First-principles data

CsBiTe2 (space group R-3m) / r²SCAN+rVV10 / shear modulus 16 GPa / Young's modulus 40 GPa
GaAl2CrO6 (space group R3, No. 146) / r²SCAN+U / volume 9 Å³ per atom
PbCrO3 (space group Pm-3m, No. 221) / r2SCAN meta-GGA / net magnetic moment 0.4 μB per atom
Pa2Rh2Sn (space group P4/mbm, No. 127) / r2SCAN meta-GGA / formation energy -0.8 eV per atom
NaYPb (space group F-43m) / r2SCAN meta-GGA / energy above competing phases 147 meV/atom
Li2RuO3 (space group C2/m) / r2SCAN meta-GGA / formation energy -1.7 eV per atom
Cs2Pt2B (space group I4/mmm, No. 139) / r²SCAN, from the Fermi surface / mean plasma frequency 2.59 eV
AgVSiO5 (space group Imm2, No. 44) / r²SCAN+U / volume 13 Å³ per atom
Pb2CdF6 (space group Immm, No. 71) / r2SCAN meta-GGA / net magnetic moment 0.0 μB per atom
CsUO3Cl (space group P21/m) / DFT (PBE) / formation energy -2.7 eV per atom
Sr2CuO3 (space group Immm, No. 71) / DFT (PBE) / net magnetic moment 0.0 μB per atom
Na3Cd2Cl7 (space group R-3m, No. 166) / HSE06+D3 / computed band gap 4.3 eV
CoGeO3 (space group C2/c, No. 15) / r²SCAN+rVV10 / density 5.49 g/cm³ / energy above competing phases 51 meV/atom / cohesive energy 5.10 eV/atom
GeTe2 (space group I-42d, No. 122) / r²SCAN+rVV10 / density 5.36 g/cm³ / energy above competing phases 25 meV/atom / cohesive energy 3.04 eV/atom
KMnAlH7 (space group Cmme, No. 67) / DFT (PBE) / formation energy -0.1 eV per atom
NpZrF8 (space group I4_122, No. 98) / r2SCAN meta-GGA / volume 12 Å³ per atom
KAlF4 (space group P4/mbm, No. 127) / G₀W₀@r²SCAN / computed excess of the least direct gap over the band gap by G0W0, before the exciton 0.03 eV
Ni2MnGeO6 (space group C2/m) / r²SCAN+rVV10 / density 5.73 g/cm³ / energy above competing phases 184 meV/atom / cohesive energy 4.99 eV/atom
Rb2NaCuCl6 (space group P-3m1, No. 164) / r²SCAN+rVV10 / formation energy -1.6 eV per atom
USbS (space group P4/nmm, No. 129) / DFT (PBE) / volume 23 Å³ per atom
MgTiCu2 (space group P4/mmm) / r2SCAN meta-GGA / density 5.57 g/cm³ / energy above competing phases 48 meV/atom / cohesive energy 3.62 eV/atom / states at Fermi level 0.53 per eV per atom
SmB3O6 (space group C2/c, No. 15) / PBE0 (remark: 4f levels left out) / computed least direct gap 8.27 eV
olivine-type Mg2GeS4 / r2SCAN meta-GGA / net magnetic moment 0.0 μB per atom
K3NiF6 (space group R-3m, No. 166) / r²SCAN+U / density 2.83 g/cm³